DFT results

Formula & Space group & System & Method & Remark & Local Arrhenius slope −k$_B$ ∂ln D/∂(1/T) at 300 °C for net-transport, non-tracer D of V along c [eV] & lg D of V parallel to c at 100 °C, mass-transport diffusivity rather than tracer diffusivity, D in cm² s⁻¹ & lg D of V parallel to c at 300 °C, mass-transport diffusivity rather than tracer diffusivity, D in cm² s⁻¹ & lg D of V parallel to c at 400 °C, mass-transport diffusivity rather than tracer diffusivity, D in cm² s⁻¹ \\
\hline
Al3V & I4/mmm & stoichiometric crystal, D022 structure & PBEsol + transition-state theory with r²SCAN vibrations & the same calculation in r2SCAN missed its lab check on diffusion in compounds; a lower path may exist & 4.08 & -54.6 & -35.4 & -30.0 \\